According to r²SCAN, LiY2B6 (space group Pmma) has a volume per atom of 11 Å³ per atom.
According to r2SCAN+U, RbFe2F7 (space group P-62m) has a density ρ of 1.19 g cm⁻³ and an energy above the convex hull of competing phases of 369 meV/atom.
At the r²SCAN level, NaZn2InTe4 (space group R-3m) shows a calculated VBM–CBM gap of 1.0 eV.
At the HSE06 level, LiH2(BH4) (space group Fdd2) shows a volume per atom of 9 Å³ per atom.
According to r²SCAN, Ra2SrUO6 (space group P21/c) has a heat of formation of -3.3 eV per atom.
According to HSE06, PbB2O3F2 (space group P63cm) has a calculated VBM–CBM gap of 6.8 eV.
At the r2SCAN+rVV10 level, HgPdS2 (space group I41/a) shows a volume per atom of 20 Å³ per atom.
At the r2SCAN+rVV10 level, ThZrSb (space group P4/nmm) shows a shear modulus G of 40 GPa and a Young's modulus (Y) of 107 GPa.
At the PBE level, Eu(OH)2·H2O (space group Pmc21) shows a highest magnetic moment on any atom of 6.73 μB, a spontaneous magnetization of 1.05 T, a spin polarization ratio at the Fermi energy (absolute value) of 91 % and an E(lowest non-FM order) − E(FM) of 1 meV per magnetic atom.
According to r²SCAN, YbIn2S4 (space group Cccm) has a volume per atom of 24 Å³ per atom.
At the r²SCAN level, Cs3CuO3 (space group C2/m) shows a calculated direct band gap of 1.44 eV.
At the r2SCAN+rVV10 level, KIrSe2 (space group R-3m) shows a heat of formation of -0.8 eV per atom.
At the r²SCAN level, Sc3Bi (space group P63/mmc) shows a heat of formation of -0.4 eV per atom.
At the r²SCAN level, Sc3Au4Al2 (space group Amm2) shows a density ρ of 9.76 g cm⁻³, an energy above the convex hull of competing phases of 19 meV/atom, an E_coh of 4.48 eV per atom and a density of states at the Fermi level of 0.57 per eV per atom.
According to r2SCAN+U+rVV10, NiMnBr4 (space group P21212) has a heat of formation of -0.9 eV per atom.
According to r²SCAN, Y2CuGa (space group Amm2) has a shear modulus G of 32 GPa and a Young's modulus (Y) of 82 GPa.
According to r²SCAN, Ni2IrSi (space group Imma) has a highest magnetic moment on any atom of 0.39 μB, a spontaneous magnetization of 0.21 T, a spin polarization ratio at the Fermi energy (absolute value) of 24 % and an E(lowest non-FM order) − E(FM) of 8.5 meV per magnetic atom.
At the r2SCAN+U+rVV10 level, FeOsCl8 (space group Cmcm) shows a highest magnetic moment on any atom of 3.83 μB, a spontaneous magnetization of 0.00 T and an E(lowest non-FM order) − E(FM) of -37 meV per magnetic atom.
According to r2SCAN+rVV10, lithium metaborate dihydrate (space group C2) has a density ρ of 1.95 g cm⁻³, an energy above the convex hull of competing phases of 49 meV/atom and an E_coh of 4.51 eV per atom. In experiments on LiH4BO4 (Pbca), the density is 1.79 g/cm³.
According to r²SCAN, Tl4MoO5 (space group P21) has a density ρ of 6.74 g cm⁻³, an energy above the convex hull of competing phases of 54 meV/atom and an E_coh of 4.13 eV per atom.
According to r2SCAN linear response, YbCrAs (space group P4/nmm) has a magnon band width W_mag (linear-response method) of 223 meV, a Curie-Weiss temperature from linear response of -2208 K and a spin-wave velocity (linear response) of 72.0 km s⁻¹.
According to r2SCAN+U, Ni2(AsO4)F (space group I41/amd) has a density ρ of 4.79 g cm⁻³.
At the r2SCAN+rVV10 level, Ti2Ta3HgF2 (space group C2/m) shows a volume per atom of 17 Å³ per atom.
At the r²SCAN level, Ce2MnN3 (space group Immm) shows a magnetic moment of 0.0 Bohr magnetons per atom.